Calculated properties

| Formula | Space group | Case | Method | Remark | Result |
|---|---|---|---|---|---|
| BH2 adsorbed on Ir(111) already carrying 7.8 F adatoms per square nanometre | - | 1.03 nm² cell | RPBE//rev-vdW-DF2 | the same calculation in rev-vdW-DF2 missed its lab check on clean surfaces | formation energy ΔEf with respect to gaseous BH3 and H2 -1.69 eV; ΔE_ads relative to the clean surface (positive = weaker adsorption) 0.06 eV |
| α-Al2O3 | R-3c | S on O's site, net spin 0 μB at charge +4 and 1 μB at charge +3 | r2SCAN + one-dimensional multiphonon theory with HSE06 coupling | it has rearranged away from the named sites; one charge is never the lowest (negative U); an unsure charge correction; the carrier changes its orbital on the way; from an extrapolated curve; other routes probably dominate; such values missed their lab check badly, and real capture can be far faster | electron-capture cross section of the +4 charge state at 300 K, direct multiphonon process 1.2e-19 cm² |
| AuLi2Ge | F-43m | r2SCAN structure | PBEsol + Boltzmann transport with a constant mean free path | not checked against measurements | transverse orbital magnetoresistance Δρ/ρ at Bλ = 100 T nm (averaged over three axes) 0.67 %; transverse orbital magnetoresistance Δρ/ρ at Bλ = 1000 T nm (averaged over three axes) 21 %; orbital LMR at B × MFP = 100 T nm (mean of three axes) 0.76 %; orbital LMR at B × MFP = 1000 T nm (mean of three axes) 18 % |
| diamond cubic silicon | Fd-3m | pair made of a substitutional C atom and a substitutional Au atom, charge 0, Cs but nearly C3v symmetry, local vibrational mode: the 2nd highest of 2 | RPBE at r2SCAN's lattice | - | harmonic mode frequency ω (64-site supercell, Brillouin zone sampled at one point) 624 cm⁻¹ |
| a free-standing (101) film of 8 cation layers cut from polar orthorhombic (Pca21) ZrO2 | - | polar axis c, in-plane lattice relaxed, with areas as cut, with 1 × (OH⁻ added on the positive face and H⁺ added on the negative face) per 37 Å² cell | r2SCAN on r2SCAN+rVV10 geometries | not checked against measurements; sensitive to the arrangement of H | E_vac(P+ face) − E_vac(P− face) -0.08 eV |
| hydroxylated (0001) face of hexagonal wurtzite ZnO with OH in bridging positions at 5.6 groups per nm² | - | reaction O-H* + SiMe3(NMe2) → O-SiMe3* + HNMe2 (SiMe3(NMe2) = (dimethylamino)trimethylsilane), 1.08 nm² cell | r2SCAN+rVV10 | the polar slab has an unscreened field | atoms-in-molecules (AIM) charge of the reacting Si atom at the transition state 3.03 e; atoms-in-molecules (AIM) charge of the reacting N atom at the transition state -1.24 e |
| gaseous NI3⁺ | - | doublet, cation of: nitrogen triiodide | ωB97X-D3(BJ) | - | N partial atomic charge (Hirshfeld) -0.14 e; Hirshfeld net atomic charge on each iodine 0.38 e; Hirshfeld spin population on the N atom 0.50; Hirshfeld atomic spin population of each I 0.17 |
| dissociative electron attachment to gas-phase RuHF2 yielding RuHF⁻ + F | - | - | ωB97M-V//ωB97X-D3(BJ) | not checked against measurements | thermodynamic threshold energy at 0 K 2.83 eV |
| monoclinic hafnia | P2_1/c | Pd in an interstitial position, in the lowest form on its migration path | r2SCAN | not checked against measurements | algebraically smallest eigenvalue of Pij, the elastic dipole tensor, in the +2 charge state with EF at the valence-band edge (positive if the crystal expands) 7.1 eV; middle eigenvalue of the elastic dipole tensor, charge state +2, EF at the valence band maximum (positive for lattice expansion) 16.4 eV; highest principal component of the elastic dipole tensor, P_max (charge state +2, Fermi level at the valence band maximum, positive for expansion of the host) 16.8 eV |
| SiH2(CH3)2 on Ni(111) | - | - | detailed balance with unit sticking on r2SCAN+rVV10//rev-vdW-DF2 | the same calculation in rev-vdW-DF2 missed its lab check on binding energies; some starts fell apart, so it may be short-lived | log₁₀ of the desorption rate coefficient in s⁻¹ at 200 °C 11.4; log₁₀ of the desorption rate coefficient in s⁻¹ at 300 °C 11.9; log₁₀ of the desorption rate coefficient in s⁻¹ at 400 °C 12.3 |
| NiCl* dissociation to Ni* + Cl* at the Al/Ni-terminated NiAl(110) surface | - | - | rev-vdW-DF2 | this method missed its lab check | Ea from the adsorbed reactant 0.44 eV |
| Ce-substituted β-Ga2O3 (C2/m, Ce on Ga sites, Ce/(Ce+Ga) = 4.17 at.%, 1.6×10²¹ cm⁻³) | - | periodic array of neutral dopants, site beside 6 O, at the undoped r2SCAN lattice, site symmetry m, no spin-orbit coupling | HSE06 on r2SCAN geometries | not checked against measurements; one dopant per cell can't show mixed charge states | host-band free-carrier count per dopant 0.00 |
| amorphous InGaZnO4 of low density (5.24 g/cm³) | - | O atom (bonded to 2 Ga and 1 Zn; 2.46 Å from the defect) at an O vacancy (charge +2; the missing O was bonded to 1 In and 2 Zn; nearest metals Zn at 2.2 Å, In at 2.4 Å, Zn at 3.0 Å, Ga at 3.1 Å and Ga at 3.2 Å) | LAK on r2SCAN geometries | such values missed their lab check; a learned potential made the glass | ¹⁷O quadrupole coupling constant (C_Q) 3.94 MHz |
| indium gallium oxide (amorphous, 3 In per 1 Ga) | - | O atom (bonded to 3 In and 1 Ga; 3.24 Å from the defect) at interstitial H (charge -1; as a hydroxyl; nearest metals In at 2.7 Å, In at 2.7 Å, In at 2.7 Å, In at 2.8 Å and In at 2.9 Å) | r2SCAN | not checked against measurements; a learned potential made the glass; it may ionize in a larger cell; metals trap two of the electrons, and in HSE06 such forms are almost never as stable as charge +1; without the cell's charged background, about 0.2 eV higher per unit of positive charge; with the core hole its sign may differ | initial-state chemical shift of the O 1s binding energy from its mean in the defect-free film 0.27 eV; initial-state ΔBE(O 1s) vs. the same atom without the defect 0.12 eV |
| BH3 adsorbed on Rh(111) already carrying 23.8 B adatoms per square nanometre | - | 1.01 nm² cell | r2SCAN+rVV10//rev-vdW-DF2 | the same calculation in rev-vdW-DF2 missed its lab check on clean surfaces; the surface itself rearranges; the layer rearranges into a lower form than its reference; an adsorbed state may be short-lived; the layer has a lower arrangement that the search missed; the slab's lower magnetic state isn't used | surface binding energy of the adsorbate, Eb (negative if bound) -2.26 eV; ΔE_ads relative to the clean surface (positive = weaker adsorption) 0.78 eV |
| substitutional Ni on the Se site in freestanding 1T-PtSe2 monolayer | - | - | dielectric-dependent range-separated hybrid r2SCAN | - | ground-state charge for electron chemical potential at midgap 0.00 e; highest stable charge state 1 e; most negative stable charge state -1 e |
| a-InGaZnO (In:Ga:Zn = 4:2:3) | - | O atom (neighbours Ga at 1.82 Å (which has 4 O), Zn at 1.99 Å (5 O), In at 2.08 Å (6 O); 3.38 Å from the defect) at an O vacancy (charge 0; the missing O was bonded to 1 In and 2 Ga; nearest metals Ga at 1.5 Å, In at 1.7 Å, Ga at 2.9 Å, In at 3.0 Å and Zn at 3.2 Å), 1 eV broadening, energy scale calibrated to ZnO's measured peak | r2SCAN with a full core hole | not checked against measurements; a learned potential made the glass | oxygen K-edge photoabsorption cross section at peak 1 of 3 0.92 Mb; X-ray absorption cross-section σ at the 2nd of 3 O K-edge peaks 0.60 Mb; maximum cross-section of the 3rd of 3 peaks in the O K-edge absorption spectrum 0.72 Mb |
| Ag4Sc | I4/m | r2SCAN structure | HSE06 | - | ballistic-limit conductance per cross-sectional area, current crossing the (001) plane 0.449 ×10¹⁵ S/m²; ballistic-limit conductance per cross-sectional area, current crossing the (100) plane 0.441 ×10¹⁵ S/m²; ballistic-limit conductance per cross-sectional area, current crossing the (110) plane 0.468 ×10¹⁵ S/m²; ballistic-limit conductance per cross-sectional area, current crossing the (101) plane 0.480 ×10¹⁵ S/m²; ballistic-limit conductance per cross-sectional area, current crossing the (111) plane 0.495 ×10¹⁵ S/m² |
| Pt⁺ + I⁻ ion-pair channel in gas-phase electron–PtI collisions | - | - | B2GP-PLYP-D3(BJ)//ωB97X-D3(BJ) | not checked against measurements | thermodynamic threshold energy at 0 K 8.55 eV |
| CHCHCCH(a) → C2H2(a) + CHC(a) on the molybdenum (110) surface | - | - | RPBE//rev-vdW-DF2 | - | Ea from the adsorbed reactant 0.46 eV |
| NH3 adsorbed on Ru(0001) precovered with 1.3 dmpd per nm² | - | 1.59 nm² cell, dmpd: 2,4-dimethylpentadienyl | rev-vdW-DF2 | this method missed its lab check on clean surfaces; the clean surface's cell may differ in width | ΔE_ads relative to the clean surface (positive = weaker adsorption) 0.31 eV |
| titanium trialuminide | I4/mmm | substitutional Li on the Al site, the lowest of the inequivalent sites, rich limits set by the pure elements or spontaneous vacancies, ignoring other compounds | r2SCAN | not checked against measurements | Li impurity formation energy in the Ti-rich limit, referenced to bulk Li 0.66 eV; Li impurity formation energy in the Al-rich limit, referenced to bulk Li 1.24 eV |
| beta-gallium(III) oxide | C2/m | substitutional Te on the O site, on the O site with 3 Ga neighbours at a mean 1.91 Å, net spin 0 μB at charge +2 and 1 μB at charge +1 | r2SCAN | one charge is never the lowest (negative U); this method missed its lab check | (2+/+) charge transition level above the VBM 1.34 eV; (2+/+) charge transition level below the CBM 1.68 eV |
| isolated system of one neutral copper atom and one neutral zirconium atom | - | lowest electronic state found, relative to the separate atoms | scalar-relativistic MP2 | not checked against measurements; less sure, as one determinant describes the pair poorly | interatomic potential at 1 Å 114.6 eV; interatomic potential at 1.1 Å 71.31 eV; interatomic potential at 1.2 Å 44.31 eV; interatomic potential at 1.3 Å 27.37 eV; interatomic potential at 1.4 Å 16.82 eV; interatomic potential at 1.5 Å 10.20 eV |
| a-InGaZnO (In:Ga:Zn = 5:1:6) | - | O atom (bonded to 1 In, 1 Ga and 2 Zn; 2.68 Å from the defect) at an O vacancy holding two H (charge 0; as two H on metals; the missing O was bonded to 1 In, 1 Ga and 1 Zn; nearest metals Zn at 1.9 Å, Ga at 1.9 Å, In at 2.3 Å, Zn at 3.4 Å and Zn at 3.5 Å) | HSE06 on r2SCAN geometries | such values missed their lab check; a learned potential made the glass | ¹⁷O quadrupole coupling constant (C_Q) 2.89 MHz |
| acetylacetone (enol) adsorbed on bare Ge(100), with buckled dimers (p(2×2)) | - | coverage 0.78 per nm², intact | r2SCAN+rVV10 | - | net Bader charge of the adsorbate -0.84 e; adsorption-induced vacuum level shift -0.22 eV |
| the gas-phase reaction Si(CH3)3(N(CH3)2) + Si(OH)(CH3)(OSiH3)2 → Si(CH3)(OSiH3)2(OSi(CH3)3) + HN(CH3)2 | - | second reactant: a molecular model of a silanol beside a methyl; surface modeled: a low-k organosilicate | ωB97M-V//ωB97X-D3(BJ) | not checked against measurements; part of the path wasn't followed, so the barrier may be higher | enthalpic barrier at 298 K from infinitely separated reactants along the singlet reaction path 23.3 kJ/mol |
| gaseous AlCl3(NHMe2) | - | name: trichloro(dimethylamine)aluminium | B2GP-PLYP-D3(BJ)//ωB97X-D3(BJ) | not checked against measurements | IP_vert 10.75 eV; ionization energy (adiabatic, cation in loosely held pieces) 9.67 eV |
| initially bare InP(110), after adsorbing 4.1 HCl per nm² | - | reaction HCl(g) → HCl(surface, split or whole), 1.47 nm² cell | r2SCAN+rVV10 | this method missed its lab check on metals | ΔEr averaged over coverage from 0 to this value -1.72 eV; mean differential reaction energy over the coverage step from 2.0 per nm² to this coverage -1.79 eV |
| gaseous Co(tBu-dad)⁻ | - | anion of: (1,4-di-tert-butyl-1,4-diazabutadiene)cobalt | ωB97M-V//ωB97X-D3(BJ) | a ground state's spin is unsure | 2S+1 (ground state) 5 |
| gas-phase reaction Hf(vinyl)4 → HfH(vinyl)3 + C2H2 | - | - | transition-state theory on CCSD(T)//ωB97M-V | not checked against measurements; the saddle lies below the separated products | log10 k∞ (s⁻¹) at 200 °C -6.3; log10 k∞ (s⁻¹) at 300 °C -2.8; log10 k∞ (s⁻¹) at 400 °C -0.4 |
| Hf0.25Zr0.75O2:Sr (3.12 cat%) in the monoclinic P21/c phase with compensating V_O on 1.56% of sites | - | stress-free, one quasi-random Zr24Hf7SrO63 cell | r2SCAN | not checked against measurements | average ion-clamped dielectric constant ε∞ 4.73 |